First-principles data

formula & symmetry & functional & formation energy from the elements [eV atom⁻¹] & expt. \\
\hline
Ba4Pd & P2/m & DFT (r2SCAN) & -0.30 & - \\
chalcopyrite CuBS2 & - & DFT (r2SCAN) & -0.45 & - \\
Sn7SiO8(SO4)8 & #2 & r²SCANh & -1.56 & - \\
hafnium germanate (HfGeO4) & #88 & hybrid DFT (HSE06) & -2.68 & - \\
CaAl2Si2-type BaCd2As2 & P-3m1 & DFT (r2SCAN) & -0.81 & - \\
Co2Be & I4/mmm & DFT (r2SCAN) & -0.11 & - \\
pyrochlore neodymium zirconate & - & DFT (r2SCAN) & -3.75 & formation enthalpy = -4122 kJ/mol (298 K) \\
Zr5NiSb9 & #85 & DFT (r2SCAN) & -0.64 & - \\
MnSn2O6 & #136 & r²SCAN+U & -1.89 & - \\
Ta3Sn & #223 & r²SCAN+rVV10 & -0.11 & - \\
Sm2O2Te & #139 & DFT (r2SCAN) & -3.23 & - \\
Cs4Ca3H10 & #139 & DFT (r2SCAN) & -0.49 & - \\